According to HSE06, a vacancy–C defect pair (V_B–C_B) in h-boron nitride (space group P6₃/mmc) (at the measured lattice, charge 0, spin 1, about Cs symmetry, nucleus: N with 3 B at 1.44 to 1.46 Å, 2.39 Å from the atom with the most spin) (remark: not fully relaxed) has an isotropic ¹⁴N hyperfine coupling a of 6.77 MHz, an axial ¹⁴N hyperfine coupling b (A∥ = a + 2b) of 1.27 MHz, a net spin on the atom (in its Voronoi cell) of 0.039 electrons, a net s spin on the atom (in its PAW sphere) of 0.005 electrons and a net p spin on the atom (in its PAW sphere) of 0.030 electrons.
At the HSE06 level, a vacancy–Zr defect pair (V_N–Zr_Al) in wurtzite aluminum nitride (space group P6₃mc) (charge +1, spin 1/2, about Cs symmetry, nucleus: N with 4 Al at 1.90 to 1.96 Å and 1 Zr at 2.79 Å, 2.79 Å from the atom with the most spin) shows an isotropic ¹⁴N hyperfine coupling a of 17.1 MHz, an axial ¹⁴N hyperfine coupling b (A∥ = a + 2b) of 2.22 MHz, a quadrupole coupling eQVzz/h of ¹⁴N of 0.68 MHz, a field-gradient asymmetry η of 0.16, a net spin on the atom (in its Voronoi cell) of 0.051 electrons and a net s spin on the atom (in its PAW sphere) of 0.006 electrons.
According to PBEsol on HSE06 geometries, a vacancy–Hf defect pair (V_N–Hf_Si) in beta-silicon nitride (charge 0, spin 1/2, on the N site with 3 Si at a mean 1.73 Å, about Cs symmetry, nucleus: N with 3 Si at 1.73 to 1.74 Å, 5.29 Å from the atom with the most spin, mean of 2 alike) has an isotropic ¹⁴N hyperfine coupling a of 1.73 MHz, an axial ¹⁴N hyperfine coupling b (A∥ = a + 2b) of 0.17 MHz, a quadrupole coupling eQVzz/h of ¹⁴N of -2.21 MHz and a net spin on the atom (in its Voronoi cell) of 0.003 electrons.
According to HSE06, an Y–N defect pair (Y_Zr–N_O) in m-zirconia (charge +1, spin 1/2, on the O site with 3 Zr at a mean 2.09 Å, about C1 symmetry, nucleus: N with 1 O at 1.38 Å, 2 Zr at 2.17 to 2.28 Å and 1 Y at 3.02 Å, part of the defect and with the most spin) has an isotropic ¹⁴N hyperfine coupling a of 32.1 MHz, an axial ¹⁴N hyperfine coupling b (A∥ = a + 2b) of 39.8 MHz, a quadrupole coupling eQVzz/h of ¹⁴N of -6.80 MHz, a field-gradient asymmetry η of 0.52, a net spin on the atom (in its Voronoi cell) of 0.776 electrons and a net s spin on the atom (in its PAW sphere) of 0.021 electrons.
According to HSE06, As on N's site next to B on Ga's site in wurtzite GaN (space group P63mc) (charge +1, spin 1/2, about Cs symmetry, nucleus: N with 4 Ga at 1.93 to 1.96 Å, 3.38 Å from the atom with the most spin, mean of 2 alike) has an isotropic ¹⁴N hyperfine coupling a of 4.18 MHz, an axial ¹⁴N hyperfine coupling b (A∥ = a + 2b) of 1.93 MHz, a quadrupole coupling eQVzz/h of ¹⁴N of 0.37 MHz, a field-gradient asymmetry η of 0.32, a net spin on the atom (in its Voronoi cell) of 0.037 electrons and a net s spin on the atom (in its PAW sphere) of 0.002 electrons.
At the HSE06 level, a N–Mg defect pair (N_O–Mg_Al) in alpha-alumina (space group R-3c) (charge 0, spin 1, about C1 symmetry, nucleus: N with 3 Al at 1.91 to 2.25 Å and 1 Mg at 2.30 Å, part of the defect and with the most spin) shows an isotropic ¹⁴N hyperfine coupling a of 14.4 MHz, an axial ¹⁴N hyperfine coupling b (A∥ = a + 2b) of -20.2 MHz, a quadrupole coupling eQVzz/h of ¹⁴N of -6.32 MHz, a field-gradient asymmetry η of 0.07, a net spin on the atom (in its Voronoi cell) of 1.593 electrons and a net s spin on the atom (in its PAW sphere) of 0.032 electrons.
At the r2SCAN on HSE06 geometries level, a Zn–N defect pair (Zn_Ga–N_O) in β-gallium oxide (space group C2/m) (charge +2, spin 1, on the Ga site with 4 O at a mean 1.84 Å and the O site with 3 Ga at a mean 1.91 Å, about C1 symmetry, nucleus: N with 1 O at 1.27 Å and 1 Zn at 2.20 Å, part of the defect and with the most spin) (remark: the ground state is unsure; in a test radical the isotropic part was over 25% off the all-electron value) shows an isotropic ¹⁴N hyperfine coupling a of 41.9 MHz and an axial ¹⁴N hyperfine coupling b (A∥ = a + 2b) of -19.0 MHz.